Computed values

- Im-3m Na(110) on P2/c Lu2WO6(001): r2SCAN+rVV10 shortest distance across 2.25 Å, interface dipole -0.873 eV
- I41/amd Sn(100) on R-3c Zr3O(11-23), fit 2: r2SCAN+rVV10 work of separation 2.79 J/m², shortest distance across 2.81 Å, contact potential 0.235 eV
- Im-3m Nb(110) on Cmc21 BaZnF4(010): r2SCAN+rVV10 with HSE06 band edges (remark: this method failed a lab check: a barrier's change between two metals on one substrate) electron barrier 0.705 eV, hole barrier 6.46 eV
- Pnma Cr3C2(001) on Fm-3m PtIn2(111): r2SCAN+rVV10 work of separation 2.50 J/m², shortest distance across 2.58 Å, contact potential 0.571 eV
- cubic LaN(100)/cubic Si(110), fit 4: r2SCAN+rVV10 with HSE06 band edges valence offset (film less substrate) -0.562 eV, conduction offset (film less substrate) -1.04 eV
- film of hexagonal Ti(10$\bar{1}$1) on monoclinic ZrMo$_2$O$_8$(001), fit 2: r2SCAN+rVV10 with HSE06 band edges (remark: this method failed a lab check: a barrier's change between two metals on one substrate) electron barrier 0.337 eV, hole barrier 3.99 eV
- trigonal SnSe$_2$(0001) covered by cubic CoSi$_2$(111): r2SCAN+rVV10 (remark: this method failed a lab check: work of separation) work of separation 1.21 J/m²
- orthorhombic BaAg$_2$(011) covered by hexagonal Ti$_2$GaC(0001), fit 2: r2SCAN+rVV10 work of separation 2.06 J/m², shortest distance across 2.64 Å, contact potential 2.50 eV
- trigonal Tm$_2$O$_2$S(0001)/hexagonal ZnO(0001)A: r2SCAN+rVV10 with HSE06 band edges (remark: 4f levels left out) valence offset (film less substrate) 0.704 eV, conduction offset (film less substrate) 2.31 eV
- film of cubic ZrN(100) on orthorhombic AgCd$_2$GaS$_4$(100): r2SCAN+rVV10 with HSE06 band edges (remark: this method failed a lab check: a barrier's change between two metals on one substrate) electron barrier 0.104 eV, hole barrier 2.12 eV
- cubic BaS(100) covered by orthorhombic Ba$_3$P$_4$(010): r2SCAN+rVV10 work of separation 0.478 J/m², shortest distance across 3.07 Å, interface dipole 0.327 eV
- single-layer MoTe$_2$ on a graphite electrode: r2SCAN+rVV10 unrelaxed work of separation 0.319 J/m², spacing 3.68 Å, work function of the contact 4.30 eV, change of vacuum level on adding the sheet 0.284 eV
- hexagonal NbGe$_2$(10$\bar{1}$0) covered by rhombohedral Ni$_3$S$_2$(01$\bar{1}$2): r2SCAN+rVV10 work of separation 3.08 J/m², shortest distance across 2.26 Å, contact potential 1.03 eV
- film of monoclinic MoTe$_2$(001) on cubic BAs(110): r2SCAN+rVV10 with HSE06 band edges (remark: this method failed a lab check: a barrier's change between two metals on one substrate) electron barrier 1.09 eV, hole barrier 0.668 eV
- SiO$_2$(001) [P4$_1$2$_1$2] covered by cubic SrF$_2$(111): r2SCAN+rVV10 shortest distance across 1.62 Å, interface dipole -2.62 eV
- cubic CsF(100)/cubic SrS(100): r2SCAN+rVV10 with HSE06 band edges valence offset (film less substrate) -3.91 eV, conduction offset (film less substrate) 0.0180 eV
- tetragonal CuInS$_2$(101) covered by cubic PtAs$_2$(110): r2SCAN+rVV10 work of separation 0.932 J/m², shortest distance across 2.38 Å, interface dipole -0.412 eV
- K–Ge(001) interface: r2SCAN with HSE06 band edges electron barrier 0.815 eV, hole barrier -0.162 eV
- P-1 HfZrO4(101) [baddeleyite (-101)] on R-3m CdCN2(01-12): r2SCAN+rVV10 with HSE06 band edges valence offset (film less substrate) -0.930 eV, conduction offset (film less substrate) 0.841 eV
- hexagonal MoSe$_2$(0001) covered by cubic Mo(111): r2SCAN+rVV10 shortest distance across 2.51 Å, interface dipole -0.560 eV
- orthorhombic Ba$_3$P$_4$(110)/cubic GaSb(100): r2SCAN+rVV10 with HSE06 band edges valence offset (film less substrate) -1.17 eV, conduction offset (film less substrate) -0.710 eV
- BaWO$_4$(001)/Ag(111) interface: r2SCAN+rVV10 with HSE06 band edges electron barrier 2.13 eV
- hexagonal WSe$_2$(0001) covered by orthorhombic Bi$_2$Al$_4$O$_9$(100): r2SCAN+rVV10 work of separation 0.151 J/m², shortest distance across 3.50 Å, interface dipole 0.0899 eV
- film of cubic Al(111) on orthorhombic Cu$_3$PSe$_4$(010): r2SCAN+rVV10 with HSE06 band edges (remark: this method failed a lab check: a barrier's change between two metals on one substrate) electron barrier 0.615 eV, hole barrier 0.457 eV